First-principles data

Formula; System; Method; Remark; Shortest bond length Cl-Y (to the surface) [Å]; Longest bond length Cl-Y (to the surface) [Å]; Height above the adsorbate-free surface's top heavy atom [Å]
bare bixbyite Y2O3(111); Cl atom (bonded to 3 Y of the surface) of reacted HfCl4 (split into Cl3Hf (on O and Y) and Cl (on Y)), coverage 0.52 per nm²; r2SCAN+rVV10; other products may be lower; 2.89; 2.91; 0.9